Simulation summary

formula; system; method; remark; minimax barrier for long-range diffusion starting at the lowest-energy site, charge state +1 [eV]
amorphous indium silicon zinc oxide (In:Si:Zn = 3:1:2 in atomic ratio) with interstitial hydrogen; averaged over samples; DFT-HSE06; "a learned potential made the glass; the activation energy is too high, to judge by measurements on In-Ga-Zn oxides"; 1.23
interstitial H in amorphous In-Hf oxide (In:Hf = 5:1); 155-atom sample no. 6; DFT-HSE06; "a learned potential made the glass; the activation energy is too high, to judge by measurements on In-Ga-Zn oxides"; 1.61
interstitial H in amorphous In2O3 (in cells of 150 atoms); 150-atom sample no. 2; HSE06 (relaxed in HSE06); "a learned potential made the glass; the activation energy is too high, to judge by measurements on In-Ga-Zn oxides"; 1.43
H interstitial defect in amorphous SnO2; S5 (156-atom structural model); DFT-r2SCAN; "a learned potential made the glass; the activation energy is too high, to judge by measurements on In-Ga-Zn oxides"; 1.09
H_i defect in amorphous Sn-Zn oxide, cation ratio Sn:Zn = 1:2; averaged over samples; DFT-r2SCAN; "a learned potential made the glass; the activation energy is too high, to judge by measurements on In-Ga-Zn oxides"; 1.16
interstitial H in amorphous In-Mg oxide (In:Mg = 5:1); 145-atom sample no. 1; DFT-r2SCAN; "a learned potential made the glass; the activation energy is too high, to judge by measurements on In-Ga-Zn oxides"; 1.39
H_i defect in amorphous In-W oxide, cation ratio In:W = 14:1; S6 (156-atom structural model); HSE06 (relaxed in HSE06); "a learned potential made the glass; the activation energy is too high, to judge by measurements on In-Ga-Zn oxides; the highest saddle's energy is only estimated"; 1.50